We ran vdW-DF-C09 on Au2CoPdSn4 (C2/m, no. 12) (biaxially strained by -2.4% in the (100) plane) and found that its density of states within about 0.2 eV of the Fermi level is 0.567 states/eV per atom.

When Al2Ta2Ti (P4/mbm, no. 127) is calculated with HSE12, the density of states within about 0.2 eV of the Fermi level is 0.382 states/eV per atom.